S substituting for Ru at the Σ7 (321)[-111] symmetric tilt grain boundary in CsCl-type RuAl, 1.0 solute atoms per nm² / r2SCAN (remark: not checked against measurements) / energy of segregation from the same kind of site in bulk RuAl to the most stable site (negative if bound) -1.43 eV